Relaxed structures from a DFT study of an adlayer of EtCp on Ir(100)

They can include metastable forms and reference structures, such as a clean host or a free molecule. Learned potentials proposed many of the starting structures, and made any amorphous part.

A slab (C7H9Ir80), relaxed in rev-vdW-DF2 with the first 48 atoms held:
96
Lattice="10.9144 0 0 0 10.9144 0 0 0 30" pbc="T T F"
Ir 0 0 6
Ir 2.729 0 6
Ir 5.457 0 6
Ir 8.186 0 6
Ir 0 2.729 6
Ir 2.729 2.729 6
Ir 5.457 2.729 6
Ir 8.186 2.729 6
Ir 0 5.457 6
Ir 2.729 5.457 6
Ir 5.457 5.457 6
Ir 8.186 5.457 6
Ir 0 8.186 6
Ir 2.729 8.186 6
Ir 5.457 8.186 6
Ir 8.186 8.186 6
Ir 1.364 1.364 7.929
Ir 4.093 1.364 7.929
Ir 6.822 1.364 7.929
Ir 9.55 1.364 7.929
Ir 1.364 4.093 7.929
Ir 4.093 4.093 7.929
Ir 6.822 4.093 7.929
Ir 9.55 4.093 7.929
Ir 1.364 6.822 7.929
Ir 4.093 6.822 7.929
Ir 6.822 6.822 7.929
Ir 9.55 6.822 7.929
Ir 1.364 9.55 7.929
Ir 4.093 9.55 7.929
Ir 6.822 9.55 7.929
Ir 9.55 9.55 7.929
Ir 0 0 9.859
Ir 2.729 0 9.859
Ir 5.457 0 9.859
Ir 8.186 0 9.859
Ir 0 2.729 9.859
Ir 2.729 2.729 9.859
Ir 5.457 2.729 9.859
Ir 8.186 2.729 9.859
Ir 0 5.457 9.859
Ir 2.729 5.457 9.859
Ir 5.457 5.457 9.859
Ir 8.186 5.457 9.859
Ir 0 8.186 9.859
Ir 2.729 8.186 9.859
Ir 5.457 8.186 9.859
Ir 8.186 8.186 9.859
Ir 1.368 1.371 11.811
Ir 4.093 1.364 11.825
Ir 6.822 1.361 11.825
Ir 9.554 1.366 11.822
Ir 1.363 4.094 11.814
Ir 4.086 4.089 11.809
Ir 6.818 4.093 11.808
Ir 9.553 4.096 11.811
Ir 1.361 6.818 11.813
Ir 4.09 6.819 11.823
Ir 6.819 6.828 11.837
Ir 9.533 6.84 11.839
Ir 4.094 9.55 11.826
Ir 6.83 9.541 11.818
Ir 1.364 9.551 11.81
Ir 9.548 9.555 11.838
Ir 0.024 0.008 13.639
Ir 2.716 0.001 13.64
Ir 0 2.731 13.639
Ir 2.728 2.73 13.638
Ir 5.455 2.743 13.641
Ir 8.186 2.744 13.634
Ir 5.446 5.436 13.637
Ir 8.185 5.428 13.632
Ir 0.001 5.457 13.637
Ir 2.726 5.457 13.638
Ir 0.026 8.186 13.639
Ir 2.713 8.184 13.636
Ir 8.181 0.018 13.676
Ir 5.449 8.191 13.677
Ir 5.468 10.899 13.68
Ir 8.209 8.145 13.778
C 6.081 10.263 15.646
C 5.925 8.765 15.684
C 7.554 10.545 15.685
C 8.239 9.247 15.805
C 7.284 8.174 15.864
H 6.96 6.076 16.162
H 9.507 6.372 16.181
H 9.258 9.171 16.185
H 7.914 0.48 16.276
H 5.114 8.359 16.302
H 5.436 10.848 16.316
C 7.453 6.917 16.687
C 8.88 6.54 17.071
H 6.859 7.078 17.609
H 8.879 5.61 17.656
H 9.357 7.321 17.683

A slab (C7H9Ir80), relaxed in rev-vdW-DF2 with the first 48 atoms held:
96
Lattice="10.9144 0 0 0 10.9144 0 0 0 30" pbc="T T F"
Ir 0 0 6
Ir 2.729 0 6
Ir 5.457 0 6
Ir 8.186 0 6
Ir 0 2.729 6
Ir 2.729 2.729 6
Ir 5.457 2.729 6
Ir 8.186 2.729 6
Ir 0 5.457 6
Ir 2.729 5.457 6
Ir 5.457 5.457 6
Ir 8.186 5.457 6
Ir 0 8.186 6
Ir 2.729 8.186 6
Ir 5.457 8.186 6
Ir 8.186 8.186 6
Ir 1.364 1.364 7.929
Ir 4.093 1.364 7.929
Ir 6.822 1.364 7.929
Ir 9.55 1.364 7.929
Ir 1.364 4.093 7.929
Ir 4.093 4.093 7.929
Ir 6.822 4.093 7.929
Ir 9.55 4.093 7.929
Ir 1.364 6.822 7.929
Ir 4.093 6.822 7.929
Ir 6.822 6.822 7.929
Ir 9.55 6.822 7.929
Ir 1.364 9.55 7.929
Ir 4.093 9.55 7.929
Ir 6.822 9.55 7.929
Ir 9.55 9.55 7.929
Ir 0 0 9.859
Ir 2.729 0 9.859
Ir 5.457 0 9.859
Ir 8.186 0 9.859
Ir 0 2.729 9.859
Ir 2.729 2.729 9.859
Ir 5.457 2.729 9.859
Ir 8.186 2.729 9.859
Ir 0 5.457 9.859
Ir 2.729 5.457 9.859
Ir 5.457 5.457 9.859
Ir 8.186 5.457 9.859
Ir 0 8.186 9.859
Ir 2.729 8.186 9.859
Ir 5.457 8.186 9.859
Ir 8.186 8.186 9.859
Ir 1.371 1.363 11.81
Ir 4.095 1.367 11.815
Ir 6.818 1.368 11.813
Ir 9.553 1.366 11.809
Ir 1.366 4.09 11.822
Ir 4.096 4.088 11.812
Ir 6.835 4.107 11.836
Ir 9.553 4.099 11.835
Ir 1.363 6.821 11.825
Ir 4.093 6.823 11.809
Ir 6.824 6.824 11.841
Ir 9.543 6.817 11.818
Ir 6.821 9.549 11.825
Ir 9.549 9.547 11.826
Ir 1.365 9.551 11.824
Ir 4.09 9.557 11.811
Ir 0.005 0.015 13.639
Ir 2.73 0.002 13.638
Ir 5.457 0.002 13.639
Ir 8.186 0.02 13.634
Ir 0.008 2.708 13.641
Ir 2.73 2.728 13.639
Ir 5.457 2.728 13.641
Ir 8.187 2.703 13.637
Ir 2.743 5.457 13.636
Ir 5.428 5.456 13.638
Ir 2.743 8.188 13.639
Ir 5.432 8.195 13.639
Ir 8.162 5.424 13.745
Ir 0.013 5.465 13.679
Ir 8.193 8.211 13.69
Ir 10.906 8.177 13.677
C 10.457 6.09 15.679
C 10.299 7.586 15.652
C 8.823 7.893 15.728
C 9.094 5.516 15.776
C 8.136 6.585 15.773
H 7.117 6.489 16.148
H 8.907 4.54 16.225
H 0.338 5.667 16.305
H 0.044 8.167 16.311
H 8.861 9.939 16.369
H 7.275 9.171 16.505
C 8.353 9.001 16.655
C 8.633 8.676 18.13
H 9.708 8.537 18.316
H 8.113 7.758 18.442
H 8.285 9.496 18.773

A slab (C7H9Ir80), relaxed in rev-vdW-DF2 with the first 48 atoms held:
96
Lattice="10.9144 0 0 0 10.9144 0 0 0 30" pbc="T T F"
Ir 0 0 6
Ir 2.729 0 6
Ir 5.457 0 6
Ir 8.186 0 6
Ir 0 2.729 6
Ir 2.729 2.729 6
Ir 5.457 2.729 6
Ir 8.186 2.729 6
Ir 0 5.457 6
Ir 2.729 5.457 6
Ir 5.457 5.457 6
Ir 8.186 5.457 6
Ir 0 8.186 6
Ir 2.729 8.186 6
Ir 5.457 8.186 6
Ir 8.186 8.186 6
Ir 1.364 1.364 7.929
Ir 4.093 1.364 7.929
Ir 6.822 1.364 7.929
Ir 9.55 1.364 7.929
Ir 1.364 4.093 7.929
Ir 4.093 4.093 7.929
Ir 6.822 4.093 7.929
Ir 9.55 4.093 7.929
Ir 1.364 6.822 7.929
Ir 4.093 6.822 7.929
Ir 6.822 6.822 7.929
Ir 9.55 6.822 7.929
Ir 1.364 9.55 7.929
Ir 4.093 9.55 7.929
Ir 6.822 9.55 7.929
Ir 9.55 9.55 7.929
Ir 0 0 9.859
Ir 2.729 0 9.859
Ir 5.457 0 9.859
Ir 8.186 0 9.859
Ir 0 2.729 9.859
Ir 2.729 2.729 9.859
Ir 5.457 2.729 9.859
Ir 8.186 2.729 9.859
Ir 0 5.457 9.859
Ir 2.729 5.457 9.859
Ir 5.457 5.457 9.859
Ir 8.186 5.457 9.859
Ir 0 8.186 9.859
Ir 2.729 8.186 9.859
Ir 5.457 8.186 9.859
Ir 8.186 8.186 9.859
Ir 1.367 1.363 11.823
Ir 4.095 1.358 11.81
Ir 6.821 1.364 11.825
Ir 9.551 1.366 11.825
Ir 1.359 4.088 11.839
Ir 4.091 4.09 11.809
Ir 6.824 4.095 11.827
Ir 9.556 4.1 11.818
Ir 1.349 6.806 11.837
Ir 4.089 6.825 11.811
Ir 6.821 6.824 11.825
Ir 9.547 6.818 11.836
Ir 1.368 9.547 11.812
Ir 4.09 9.55 11.814
Ir 6.815 9.554 11.81
Ir 9.548 9.55 11.809
Ir 2.752 2.72 13.64
Ir 5.444 2.726 13.639
Ir 2.757 5.457 13.638
Ir 5.441 5.458 13.635
Ir 0.001 8.214 13.636
Ir 2.728 8.185 13.64
Ir 5.452 8.187 13.636
Ir 8.179 8.211 13.639
Ir 0 10.899 13.635
Ir 2.729 10.913 13.639
Ir 5.456 10.913 13.638
Ir 8.182 10.901 13.64
Ir 8.194 2.743 13.679
Ir 10.907 2.71 13.68
Ir 8.168 5.45 13.686
Ir 0.028 5.49 13.75
C 8.779 3.381 15.645
C 10.261 3.129 15.684
C 8.564 4.881 15.73
C 0.003 4.445 15.786
C 9.925 5.478 15.781
H 7.249 7.417 16.073
H 1.01 4.566 16.185
H 10.097 6.474 16.188
H 10.634 2.296 16.289
H 8.155 2.771 16.313
H 6.525 4.975 16.39
C 7.509 5.348 16.728
C 7.44 6.847 17
H 8.37 7.229 17.447
H 7.722 4.822 17.681
H 6.62 7.07 17.698

A slab (C7H9Ir80), relaxed in rev-vdW-DF2 with the first 48 atoms held:
96
Lattice="10.9144 0 0 0 10.9144 0 0 0 30" pbc="T T F"
Ir 0 0 6
Ir 2.729 0 6
Ir 5.457 0 6
Ir 8.186 0 6
Ir 0 2.729 6
Ir 2.729 2.729 6
Ir 5.457 2.729 6
Ir 8.186 2.729 6
Ir 0 5.457 6
Ir 2.729 5.457 6
Ir 5.457 5.457 6
Ir 8.186 5.457 6
Ir 0 8.186 6
Ir 2.729 8.186 6
Ir 5.457 8.186 6
Ir 8.186 8.186 6
Ir 1.364 1.364 7.929
Ir 4.093 1.364 7.929
Ir 6.822 1.364 7.929
Ir 9.55 1.364 7.929
Ir 1.364 4.093 7.929
Ir 4.093 4.093 7.929
Ir 6.822 4.093 7.929
Ir 9.55 4.093 7.929
Ir 1.364 6.822 7.929
Ir 4.093 6.822 7.929
Ir 6.822 6.822 7.929
Ir 9.55 6.822 7.929
Ir 1.364 9.55 7.929
Ir 4.093 9.55 7.929
Ir 6.822 9.55 7.929
Ir 9.55 9.55 7.929
Ir 0 0 9.859
Ir 2.729 0 9.859
Ir 5.457 0 9.859
Ir 8.186 0 9.859
Ir 0 2.729 9.859
Ir 2.729 2.729 9.859
Ir 5.457 2.729 9.859
Ir 8.186 2.729 9.859
Ir 0 5.457 9.859
Ir 2.729 5.457 9.859
Ir 5.457 5.457 9.859
Ir 8.186 5.457 9.859
Ir 0 8.186 9.859
Ir 2.729 8.186 9.859
Ir 5.457 8.186 9.859
Ir 8.186 8.186 9.859
Ir 1.361 1.361 11.813
Ir 4.094 1.364 11.81
Ir 6.828 1.368 11.811
Ir 9.551 1.363 11.814
Ir 1.362 4.09 11.823
Ir 4.093 4.093 11.825
Ir 6.821 4.093 11.825
Ir 9.546 4.086 11.809
Ir 1.371 6.819 11.837
Ir 4.084 6.83 11.818
Ir 6.818 6.822 11.825
Ir 9.55 6.818 11.808
Ir 1.383 9.533 11.84
Ir 4.098 9.548 11.839
Ir 6.824 9.554 11.822
Ir 9.553 9.553 11.811
Ir -0.001 0.001 13.637
Ir 2.729 0.026 13.639
Ir 5.466 0.024 13.639
Ir 8.188 0 13.639
Ir -0.001 2.726 13.638
Ir 2.727 2.713 13.636
Ir 5.458 2.716 13.64
Ir 8.187 2.728 13.638
Ir 10.893 5.446 13.637
Ir 8.2 5.455 13.64
Ir 8.202 8.186 13.634
Ir 10.885 8.185 13.632
Ir 2.733 5.449 13.677
Ir 5.441 5.467 13.679
Ir 5.476 8.181 13.676
Ir 2.689 8.209 13.778
C 4.805 6.078 15.646
C 3.307 5.925 15.684
C 5.089 7.551 15.685
C 3.792 8.238 15.805
C 2.717 7.285 15.863
H 0.612 6.985 16.145
H 3.717 9.256 16.186
H 0.959 9.53 16.197
H 2.9 5.115 16.302
H 5.389 5.433 16.316
H 5.939 7.91 16.276
C 1.457 7.458 16.681
C 1.1 8.887 17.08
H 1.604 6.851 17.596
H 0.16 8.895 17.649
H 1.88 9.339 17.712

A slab (C7H9Ir80), relaxed in rev-vdW-DF2 with the first 48 atoms held:
96
Lattice="10.9144 0 0 0 10.9144 0 0 0 30" pbc="T T F"
Ir 0 0 6
Ir 2.729 0 6
Ir 5.457 0 6
Ir 8.186 0 6
Ir 0 2.729 6
Ir 2.729 2.729 6
Ir 5.457 2.729 6
Ir 8.186 2.729 6
Ir 0 5.457 6
Ir 2.729 5.457 6
Ir 5.457 5.457 6
Ir 8.186 5.457 6
Ir 0 8.186 6
Ir 2.729 8.186 6
Ir 5.457 8.186 6
Ir 8.186 8.186 6
Ir 1.364 1.364 7.929
Ir 4.093 1.364 7.929
Ir 6.822 1.364 7.929
Ir 9.55 1.364 7.929
Ir 1.364 4.093 7.929
Ir 4.093 4.093 7.929
Ir 6.822 4.093 7.929
Ir 9.55 4.093 7.929
Ir 1.364 6.822 7.929
Ir 4.093 6.822 7.929
Ir 6.822 6.822 7.929
Ir 9.55 6.822 7.929
Ir 1.364 9.55 7.929
Ir 4.093 9.55 7.929
Ir 6.822 9.55 7.929
Ir 9.55 9.55 7.929
Ir 0 0 9.859
Ir 2.729 0 9.859
Ir 5.457 0 9.859
Ir 8.186 0 9.859
Ir 0 2.729 9.859
Ir 2.729 2.729 9.859
Ir 5.457 2.729 9.859
Ir 8.186 2.729 9.859
Ir 0 5.457 9.859
Ir 2.729 5.457 9.859
Ir 5.457 5.457 9.859
Ir 8.186 5.457 9.859
Ir 0 8.186 9.859
Ir 2.729 8.186 9.859
Ir 5.457 8.186 9.859
Ir 8.186 8.186 9.859
Ir 1.363 1.365 11.823
Ir 4.087 1.359 11.84
Ir 6.808 1.351 11.834
Ir 9.547 1.367 11.813
Ir 1.357 4.095 11.808
Ir 4.091 4.092 11.809
Ir 6.825 4.091 11.812
Ir 9.549 4.09 11.814
Ir 1.364 6.823 11.822
Ir 4.094 6.823 11.828
Ir 6.825 6.821 11.822
Ir 9.554 6.816 11.809
Ir 6.819 9.546 11.836
Ir 9.551 9.547 11.81
Ir 1.368 9.55 11.827
Ir 4.1 9.554 11.82
Ir 8.213 -0.001 13.636
Ir 10.898 -0.001 13.635
Ir 8.185 2.729 13.641
Ir 10.913 2.729 13.639
Ir 2.721 2.754 13.64
Ir 5.457 2.754 13.635
Ir 2.717 5.443 13.634
Ir 5.463 5.435 13.64
Ir 8.193 5.455 13.636
Ir 10.913 5.456 13.636
Ir 8.207 8.175 13.641
Ir 10.901 8.181 13.641
Ir 5.493 0.025 13.743
Ir 2.745 8.189 13.686
Ir 5.454 8.173 13.686
Ir 2.706 10.907 13.685
C 4.893 8.602 15.723
C 3.387 8.77 15.659
C 3.092 10.243 15.694
C 4.381 0.028 15.783
C 5.45 9.987 15.757
H 5.318 5.678 15.882
H 4.474 1.045 16.162
H 6.43 10.176 16.2
H 2.794 8.134 16.33
H 2.242 10.598 16.285
H 6.573 7.669 16.684
H 3.867 6.164 16.795
C 4.965 6.231 16.787
C 5.474 7.664 16.778
H 5.356 5.681 17.656
H 5.243 8.126 17.76

A slab (C14H18Ir80), relaxed in rev-vdW-DF2 with the first 48 atoms held:
112
Lattice="10.9144 0 0 0 10.9144 0 0 0 30" pbc="T T F"
Ir 0 0 6
Ir 2.729 0 6
Ir 5.457 0 6
Ir 8.186 0 6
Ir 0 2.729 6
Ir 2.729 2.729 6
Ir 5.457 2.729 6
Ir 8.186 2.729 6
Ir 0 5.457 6
Ir 2.729 5.457 6
Ir 5.457 5.457 6
Ir 8.186 5.457 6
Ir 0 8.186 6
Ir 2.729 8.186 6
Ir 5.457 8.186 6
Ir 8.186 8.186 6
Ir 1.364 1.364 7.929
Ir 4.093 1.364 7.929
Ir 6.822 1.364 7.929
Ir 9.55 1.364 7.929
Ir 1.364 4.093 7.929
Ir 4.093 4.093 7.929
Ir 6.822 4.093 7.929
Ir 9.55 4.093 7.929
Ir 1.364 6.822 7.929
Ir 4.093 6.822 7.929
Ir 6.822 6.822 7.929
Ir 9.55 6.822 7.929
Ir 1.364 9.55 7.929
Ir 4.093 9.55 7.929
Ir 6.822 9.55 7.929
Ir 9.55 9.55 7.929
Ir 0 0 9.859
Ir 2.729 0 9.859
Ir 5.457 0 9.859
Ir 8.186 0 9.859
Ir 0 2.729 9.859
Ir 2.729 2.729 9.859
Ir 5.457 2.729 9.859
Ir 8.186 2.729 9.859
Ir 0 5.457 9.859
Ir 2.729 5.457 9.859
Ir 5.457 5.457 9.859
Ir 8.186 5.457 9.859
Ir 0 8.186 9.859
Ir 2.729 8.186 9.859
Ir 5.457 8.186 9.859
Ir 8.186 8.186 9.859
Ir 1.363 1.371 11.809
Ir 4.096 1.355 11.811
Ir 6.821 1.362 11.832
Ir 9.55 1.365 11.829
Ir 1.358 4.093 11.832
Ir 4.088 4.094 11.799
Ir 6.827 4.095 11.815
Ir 9.565 4.099 11.809
Ir 1.347 6.798 11.83
Ir 4.105 6.842 11.826
Ir 6.824 6.831 11.835
Ir 9.547 6.816 11.835
Ir 1.369 9.548 11.801
Ir 6.808 9.549 11.809
Ir 9.547 9.549 11.816
Ir 4.097 9.552 11.833
Ir 2.702 0.004 13.633
Ir 2.75 2.721 13.63
Ir 5.441 2.745 13.632
Ir 5.442 5.43 13.629
Ir 2.76 5.457 13.629
Ir 0.015 8.212 13.633
Ir 2.699 8.186 13.632
Ir 0.017 10.901 13.633
Ir 5.46 0.025 13.69
Ir -0.001 2.717 13.675
Ir 8.207 2.754 13.676
Ir 8.176 5.433 13.669
Ir 8.195 8.215 13.672
Ir 8.171 10.893 13.675
Ir 0.042 5.486 13.79
Ir 5.429 8.152 13.752
C 8.85 3.362 15.64
C 7.534 10.313 15.642
C 10.346 3.179 15.682
C 8.596 4.846 15.676
C 7.727 8.818 15.673
C 6.045 10.589 15.734
C 9.914 5.503 15.808
C 6.377 8.216 15.779
C 5.393 9.259 15.783
C 0.049 4.523 15.871
H 3.551 1.062 16.104
H 2.146 4.171 16.136
H 10.014 6.512 16.208
H 1.861 6.719 16.2
H 6.208 7.23 16.214
H 4.378 9.13 16.157
H 6.002 1.729 16.342
H 10.736 2.359 16.3
H 8.258 2.742 16.328
H 7.763 5.208 16.292
H 8.529 8.427 16.311
H 8.17 10.899 16.322
C 5.624 0.761 16.719
C 1.317 4.66 16.682
C 4.133 0.874 17.023
C 1.713 6.078 17.084
H 3.738 10.875 17.495
H 1.161 4.052 17.596
H 2.658 6.059 17.647
H 6.167 0.562 17.666
H 3.949 1.712 17.712
H 0.95 6.547 17.725

A slab (C14H18Ir80), relaxed in rev-vdW-DF2 with the first 48 atoms held:
112
Lattice="10.9144 0 0 0 10.9144 0 0 0 30" pbc="T T F"
Ir 0 0 6
Ir 2.729 0 6
Ir 5.457 0 6
Ir 8.186 0 6
Ir 0 2.729 6
Ir 2.729 2.729 6
Ir 5.457 2.729 6
Ir 8.186 2.729 6
Ir 0 5.457 6
Ir 2.729 5.457 6
Ir 5.457 5.457 6
Ir 8.186 5.457 6
Ir 0 8.186 6
Ir 2.729 8.186 6
Ir 5.457 8.186 6
Ir 8.186 8.186 6
Ir 1.364 1.364 7.929
Ir 4.093 1.364 7.929
Ir 6.822 1.364 7.929
Ir 9.55 1.364 7.929
Ir 1.364 4.093 7.929
Ir 4.093 4.093 7.929
Ir 6.822 4.093 7.929
Ir 9.55 4.093 7.929
Ir 1.364 6.822 7.929
Ir 4.093 6.822 7.929
Ir 6.822 6.822 7.929
Ir 9.55 6.822 7.929
Ir 1.364 9.55 7.929
Ir 4.093 9.55 7.929
Ir 6.822 9.55 7.929
Ir 9.55 9.55 7.929
Ir 0 0 9.859
Ir 2.729 0 9.859
Ir 5.457 0 9.859
Ir 8.186 0 9.859
Ir 0 2.729 9.859
Ir 2.729 2.729 9.859
Ir 5.457 2.729 9.859
Ir 8.186 2.729 9.859
Ir 0 5.457 9.859
Ir 2.729 5.457 9.859
Ir 5.457 5.457 9.859
Ir 8.186 5.457 9.859
Ir 0 8.186 9.859
Ir 2.729 8.186 9.859
Ir 5.457 8.186 9.859
Ir 8.186 8.186 9.859
Ir 1.356 1.378 11.809
Ir 4.088 1.367 11.829
Ir 6.823 1.36 11.816
Ir 9.556 1.359 11.84
Ir 1.369 4.091 11.831
Ir 4.088 4.099 11.815
Ir 6.827 4.098 11.8
Ir 9.574 4.073 11.825
Ir 1.37 6.816 11.801
Ir 4.117 6.841 11.824
Ir 6.827 6.824 11.831
Ir 9.546 6.816 11.814
Ir 6.813 9.537 11.808
Ir 9.546 9.549 11.827
Ir 1.366 9.555 11.816
Ir 4.099 9.556 11.84
Ir 5.473 2.747 13.629
Ir 8.159 2.743 13.635
Ir 5.462 5.428 13.631
Ir 8.194 5.433 13.637
Ir 0 5.486 13.633
Ir 2.735 5.483 13.637
Ir 0.018 8.169 13.627
Ir 2.703 8.172 13.635
Ir 2.702 0.022 13.678
Ir 5.479 0.014 13.676
Ir 2.748 2.728 13.684
Ir 8.204 8.188 13.677
Ir 0.023 10.899 13.675
Ir 8.158 10.894 13.677
Ir 10.882 2.762 13.756
Ir 5.423 8.153 13.755
C 2.127 0.673 15.641
C 7.58 10.25 15.645
C 0.639 0.434 15.678
C 2.355 2.173 15.725
C 7.827 8.756 15.712
C 6.089 10.468 15.68
C 10.91 1.76 15.784
C 1 2.781 15.782
C 6.484 8.126 15.773
C 5.463 9.131 15.784
H 3.638 4.712 16.097
H 9.908 1.895 16.193
H 0.839 3.784 16.177
H 6.352 7.118 16.168
H 4.468 8.982 16.206
H 2.734 0.066 16.33
H 5.707 0.365 16.311
H 0.27 10.53 16.306
H 8.18 10.871 16.327
H 4.402 2.29 16.357
H 9.87 8.671 16.378
H 9 7.148 16.52
C 3.417 2.633 16.722
C 8.896 8.236 16.662
C 3.473 4.128 17.02
H 2.546 4.49 17.491
H 3.228 2.086 17.669
H 4.304 4.348 17.706
C 8.578 8.549 18.131
H 8.506 9.632 18.309
H 7.622 8.094 18.436
H 9.365 8.151 18.788

A slab (C14H18Ir80), relaxed in rev-vdW-DF2 with the first 48 atoms held:
112
Lattice="10.9144 0 0 0 10.9144 0 0 0 30" pbc="T T F"
Ir 0 0 6
Ir 2.729 0 6
Ir 5.457 0 6
Ir 8.186 0 6
Ir 0 2.729 6
Ir 2.729 2.729 6
Ir 5.457 2.729 6
Ir 8.186 2.729 6
Ir 0 5.457 6
Ir 2.729 5.457 6
Ir 5.457 5.457 6
Ir 8.186 5.457 6
Ir 0 8.186 6
Ir 2.729 8.186 6
Ir 5.457 8.186 6
Ir 8.186 8.186 6
Ir 1.364 1.364 7.929
Ir 4.093 1.364 7.929
Ir 6.822 1.364 7.929
Ir 9.55 1.364 7.929
Ir 1.364 4.093 7.929
Ir 4.093 4.093 7.929
Ir 6.822 4.093 7.929
Ir 9.55 4.093 7.929
Ir 1.364 6.822 7.929
Ir 4.093 6.822 7.929
Ir 6.822 6.822 7.929
Ir 9.55 6.822 7.929
Ir 1.364 9.55 7.929
Ir 4.093 9.55 7.929
Ir 6.822 9.55 7.929
Ir 9.55 9.55 7.929
Ir 0 0 9.859
Ir 2.729 0 9.859
Ir 5.457 0 9.859
Ir 8.186 0 9.859
Ir 0 2.729 9.859
Ir 2.729 2.729 9.859
Ir 5.457 2.729 9.859
Ir 8.186 2.729 9.859
Ir 0 5.457 9.859
Ir 2.729 5.457 9.859
Ir 5.457 5.457 9.859
Ir 8.186 5.457 9.859
Ir 0 8.186 9.859
Ir 2.729 8.186 9.859
Ir 5.457 8.186 9.859
Ir 8.186 8.186 9.859
Ir 1.344 1.34 11.824
Ir 4.088 1.369 11.814
Ir 6.819 1.37 11.829
Ir 9.544 1.359 11.841
Ir 1.369 4.087 11.8
Ir 4.096 4.088 11.83
Ir 6.808 4.102 11.809
Ir 9.545 4.092 11.816
Ir 1.37 6.826 11.814
Ir 4.113 6.798 11.824
Ir 6.827 6.816 11.841
Ir 9.553 6.827 11.829
Ir 1.361 9.545 11.83
Ir 4.088 9.544 11.8
Ir 6.827 9.549 11.816
Ir 9.564 9.559 11.809
Ir 2.703 2.722 13.636
Ir 0.014 2.755 13.635
Ir 0.018 5.441 13.628
Ir 2.7 5.453 13.63
Ir 2.755 8.18 13.636
Ir 5.443 8.212 13.636
Ir 2.757 10.91 13.63
Ir 5.439 10.898 13.628
Ir 5.458 2.71 13.684
Ir 8.163 2.757 13.678
Ir 8.201 5.436 13.674
Ir -0.001 8.167 13.684
Ir 8.209 8.214 13.678
Ir 8.171 10.893 13.674
Ir 0.035 0.032 13.757
Ir 5.422 5.489 13.757
C 7.511 3.334 15.641
C 8.86 8.792 15.641
C 6.011 3.107 15.725
C 7.751 4.822 15.678
C 10.36 8.564 15.726
C 8.621 10.279 15.678
C 9.946 0.009 15.785
C 5.404 4.463 15.783
C 6.426 5.466 15.785
C 0.053 9.92 15.783
H 3.474 1.817 16.099
H 1.978 7.263 16.097
H 10.079 1.012 16.193
H 4.402 4.624 16.18
H 6.292 6.469 16.193
H 1.055 10.082 16.181
H 8.118 2.727 16.33
H 8.571 5.192 16.305
H 8.253 8.185 16.33
H 7.801 10.65 16.305
H 5.898 1.062 16.363
H 10.467 6.521 16.369
C 5.552 2.048 16.725
C 10.817 7.506 16.727
C 4.057 1.988 17.021
C 1.398 7.441 17.02
H 3.691 2.916 17.487
H 1.77 8.37 17.48
H 3.839 1.16 17.712
H 6.097 2.241 17.672
H 1.614 6.615 17.715
H 10.275 7.705 17.674

A slab (C14H18Ir80), relaxed in rev-vdW-DF2 with the first 48 atoms held:
112
Lattice="10.9144 0 0 0 10.9144 0 0 0 30" pbc="T T F"
Ir 0 0 6
Ir 2.729 0 6
Ir 5.457 0 6
Ir 8.186 0 6
Ir 0 2.729 6
Ir 2.729 2.729 6
Ir 5.457 2.729 6
Ir 8.186 2.729 6
Ir 0 5.457 6
Ir 2.729 5.457 6
Ir 5.457 5.457 6
Ir 8.186 5.457 6
Ir 0 8.186 6
Ir 2.729 8.186 6
Ir 5.457 8.186 6
Ir 8.186 8.186 6
Ir 1.364 1.364 7.929
Ir 4.093 1.364 7.929
Ir 6.822 1.364 7.929
Ir 9.55 1.364 7.929
Ir 1.364 4.093 7.929
Ir 4.093 4.093 7.929
Ir 6.822 4.093 7.929
Ir 9.55 4.093 7.929
Ir 1.364 6.822 7.929
Ir 4.093 6.822 7.929
Ir 6.822 6.822 7.929
Ir 9.55 6.822 7.929
Ir 1.364 9.55 7.929
Ir 4.093 9.55 7.929
Ir 6.822 9.55 7.929
Ir 9.55 9.55 7.929
Ir 0 0 9.859
Ir 2.729 0 9.859
Ir 5.457 0 9.859
Ir 8.186 0 9.859
Ir 0 2.729 9.859
Ir 2.729 2.729 9.859
Ir 5.457 2.729 9.859
Ir 8.186 2.729 9.859
Ir 0 5.457 9.859
Ir 2.729 5.457 9.859
Ir 5.457 5.457 9.859
Ir 8.186 5.457 9.859
Ir 0 8.186 9.859
Ir 2.729 8.186 9.859
Ir 5.457 8.186 9.859
Ir 8.186 8.186 9.859
Ir 1.364 1.378 11.808
Ir 4.091 1.363 11.831
Ir 6.823 1.359 11.815
Ir 9.56 1.362 11.834
Ir 1.366 4.09 11.834
Ir 4.083 4.089 11.811
Ir 6.822 4.098 11.8
Ir 9.569 4.083 11.825
Ir 1.362 6.817 11.802
Ir 4.099 6.822 11.81
Ir 6.821 6.827 11.833
Ir 9.527 6.838 11.83
Ir 4.094 9.55 11.829
Ir 6.828 9.534 11.809
Ir 1.363 9.552 11.816
Ir 9.545 9.554 11.836
Ir 5.476 2.744 13.632
Ir 8.161 2.744 13.629
Ir 5.446 5.436 13.633
Ir 8.185 5.427 13.631
Ir 0 5.487 13.633
Ir 2.735 5.482 13.635
Ir 0.026 8.171 13.633
Ir 2.715 8.169 13.633
Ir 2.708 0.011 13.674
Ir 8.162 0.012 13.669
Ir 2.755 2.725 13.688
Ir 10.878 2.753 13.746
Ir 5.447 8.187 13.675
Ir 0.03 10.908 13.674
Ir 5.483 10.893 13.677
Ir 8.215 8.144 13.789
C 2.129 0.632 15.648
C 6.091 10.248 15.64
C 0.628 0.48 15.674
C 2.442 2.109 15.724
C 5.919 8.75 15.681
C 7.572 10.514 15.677
C 0.061 1.849 15.772
C 1.137 2.801 15.77
C 8.239 9.202 15.805
C 7.269 8.143 15.868
H 1.047 3.824 16.137
H 6.936 6.044 16.145
H 10.006 2.046 16.232
H 9.482 6.35 16.205
H 9.251 9.109 16.2
H 7.93 0.436 16.289
H 4.497 2.109 16.345
H 5.104 8.355 16.302
H 0.216 10.61 16.321
H 5.466 10.833 16.331
H 2.698 10.887 16.319
H 3.693 3.667 16.516
C 3.548 2.583 16.652
C 7.419 6.881 16.686
C 8.841 6.5 17.088
H 6.811 7.036 17.599
H 8.831 5.56 17.659
H 9.304 7.272 17.722
C 3.248 2.272 18.126
H 3.133 1.191 18.297
H 2.32 2.765 18.455
H 4.066 2.63 18.768
